DFT results

Calculations on the water-only wet etch step on an oxidized Sn nitride surface (cluster SnF3-NHSn(OH)3, Sn-N bond hydrolyzed) (hydrolysis pathway, in pure water, 3 extra water molecules treated explicitly) with ωB97M-V/SMD//B3LYP-D4 (remark: this method missed its lab check; includes the metal's uptake of water; the metal may hold too few waters; forms with a further bridge, which can be much lower, were left out) yield a Gibbs free energy of association of the separated reactants into the reactant complex at 25 °C of -180.7 kJ mol⁻¹, a Gibbs free energy of activation for Sn–N bond cleavage at 25 °C relative to the separated reactants of -96.6 kJ mol⁻¹ and a product-complex free energy at 25 °C, referenced to the free reactants of -179.5 kJ mol⁻¹.
Calculations on the aqueous cleavage of the Ge-Ge bond of GeH3-GeH3 (a cluster model of germanium) by acid hydrolysis with H3O⁺ (extra explicit H2O: 3, etchant: 1 mol/L, pathway: direct, no adduct) with PBE0-D3(BJ)/SMD//B3LYP-D4 (remark: this method missed its lab check) yield a Gibbs free energy of association of the separated reactants into the reactant complex at 25 °C of 31.1 kJ mol⁻¹, a ΔG(separated reactants → TS, 25 °C) for concerted Ge–O formation, Ge–Ge cleavage and 2 H transfers of 187.9 kJ mol⁻¹ and a product-complex free energy at 25 °C, referenced to the free reactants of 51.0 kJ mol⁻¹.
Calculations on the aqueous cleavage of the Si-O bond of Si(CH3)2F-OSiH3 (a cluster model of a low-k organosilicate) by water (helped by H3PO4) (3 further explicit waters, etchant at 1 mol/L, associative path) with ωB97M-V/SMD//B3LYP-D4 (remark: this method missed its lab check) yield a Gibbs free energy of association of the separated reactants into the reactant complex at 25 °C of 31.2 kJ mol⁻¹, a free energy of the Si–O bond-forming transition state TS1 relative to the isolated reactants at 25 °C of 63.7 kJ mol⁻¹, a ΔG(separated reactants → intermediate adduct) at 25 °C of 61.1 kJ mol⁻¹, a G_rel of the second TS (Si–O bond rupture with 2 H transfers, 25 °C, isolated reactants = 0) of 90.7 kJ mol⁻¹ and a product-complex free energy at 25 °C, referenced to the free reactants of 36.4 kJ mol⁻¹.
With r2SCAN-D4/SMD//B3LYP-D4, we obtain for Si-H cleavage by NH2O⁻(aq) in Si(SiH3)F2-H (cluster model for Si) (associative attack at 1 molar etchant, with 3 more water molecules included explicitly) (remark: this method missed its lab check) a Gibbs free energy of association of the separated reactants into the reactant complex at 25 °C of 21.7 kJ mol⁻¹, a ΔG for forming the first intermediate, an adduct, from the separate reactants at 25 °C of -58.8 kJ mol⁻¹, a Gibbs free energy of TS2 (Si–O bond formation with H transfer) relative to the separated reactants at 25 °C of -18.6 kJ mol⁻¹, a Gibbs free energy change from the separated reactants to the second intermediate, an adduct, at 25 °C of -35.0 kJ mol⁻¹, a relative Gibbs energy of transition state 3 (separated reactants = 0), Si–H bond cleavage and H transfer, 25 °C of -24.6 kJ mol⁻¹ and a product-complex free energy at 25 °C, referenced to the free reactants of -143.6 kJ mol⁻¹.
With ωB97M-V/SMD//B3LYP-D4, we obtain for aqueous-phase scission of the silicon–germanium bond in Si(GeH3)(OH)F-GeH3 (a molecular model for SiGe) by HF (associative attack at 1 molar etchant, with 3 more water molecules included explicitly) (remark: this method missed its lab check) a Gibbs free energy of association of the separated reactants into the reactant complex at 25 °C of 18.9 kJ mol⁻¹, a relative Gibbs free energy of TS1 (Si-F bond forming and 2 H transfers, 25 °C, separated reactants set to zero) of 38.8 kJ mol⁻¹, a ΔG for forming the first intermediate, an adduct, from the separate reactants at 25 °C of 25.4 kJ mol⁻¹, a ΔG‡(TS2) with respect to the separated reactants for Si–Ge bond scission at 25 °C of 57.1 kJ mol⁻¹, a Gibbs energy of the 2nd intermediate with respect to the infinitely separated reactants at 25 °C (bond ruptured, new group attached to the centre) of 42.0 kJ mol⁻¹ and a product-complex free energy at 25 °C, referenced to the free reactants of -95.0 kJ mol⁻¹.
Calculations on the wet-etch step in which aqueous H2O2 breaks the Hf-O bond of the HfO2 cluster model Hf(OH)F2-OHf(OH)3 while keeping its own O-O bond (with 3 extra explicit water molecules and 1 M etchant, route where the new group first attaches to the metal) with PBE0-D3(BJ)/SMD//B3LYP-D4 (remark: this method missed its lab check; includes the metal's uptake of water; the metal may hold too few waters; forms with a further bridge, which can be much lower, were left out) yield a Gibbs free energy of association of the separated reactants into the reactant complex at 25 °C of -76.4 kJ mol⁻¹, a free energy of the Hf–O bond-forming transition state TS1 relative to the isolated reactants at 25 °C of -53.9 kJ mol⁻¹, a free-energy difference at 25 °C (first intermediate, with the bond intact and a non-water entering group attached to the metal, minus separated reactants) of -86.3 kJ mol⁻¹, a Gibbs energy of the 2nd intermediate with respect to the infinitely separated reactants at 25 °C (bond retained, new group other than water coordinated to the metal) of -106.5 kJ mol⁻¹, a TS3 free energy vs. free reactants (Hf-O bond rupture, 25 °C) of -47.4 kJ mol⁻¹ and a product-complex free energy at 25 °C, referenced to the free reactants of -75.7 kJ mol⁻¹.
With ωB97M-V/C-PCM//B3LYP-D4, we obtain for the SiF3-H + H2O2 + F⁻ reaction in water oxidizing the Si-H bond (3 extra waters included explicitly, relative to the preassociated etchant at 1 M, multistep oxidation path) (remark: this method missed its lab check) a Gibbs free energy of association of the separated reactants into the reactant complex at 25 °C of 18.0 kJ mol⁻¹, a ΔG for forming the first intermediate, an adduct, from the separate reactants at 25 °C of 8.2 kJ mol⁻¹, a Gibbs free energy of TS2 (Si–O bond formation with H transfer) relative to the separated reactants at 25 °C of 26.1 kJ mol⁻¹, a Gibbs free energy change from the separated reactants to the second intermediate, an adduct, at 25 °C of -1.5 kJ mol⁻¹, a TS3 free energy vs. free reactants (Si-O bond rupture, 25 °C) of 4.7 kJ mol⁻¹ and a relative Gibbs energy of intermediate 3 (adduct, 25 °C, separated reactants = 0) of -4.9 kJ mol⁻¹.
Calculations on aqueous-phase scission of the tantalum–oxygen bond in TaO(OH)2-OTaO(OH)2 (a molecular model for Ta2O5) by H3PO4 (1 supplementary explicit water, [etchant] 1 mol/L, the new group coordinating to the metal as the first step) with PBE0-D3(BJ)/SMD//B3LYP-D4 (remark: this method missed its lab check; includes the metal's uptake of water; the metal may hold too few waters; forms with a further bridge, which can be much lower, were left out) yield a Gibbs free energy of association of the separated reactants into the reactant complex at 25 °C of -36.6 kJ mol⁻¹, a free-energy difference at 25 °C (first intermediate, with the bond intact and a non-water entering group attached to the metal, minus separated reactants) of -72.4 kJ mol⁻¹, a Gibbs free energy of TS2 (Ta–O bond formation with H transfer) relative to the separated reactants at 25 °C of -63.9 kJ mol⁻¹, a Gibbs energy of the 2nd intermediate with respect to the infinitely separated reactants at 25 °C (bond retained, new group other than water coordinated to the metal) of -83.1 kJ mol⁻¹, a TS3 free energy vs. free reactants (Ta-O bond rupture, 25 °C) of -25.8 kJ mol⁻¹ and a product-complex free energy at 25 °C, referenced to the free reactants of -39.6 kJ mol⁻¹.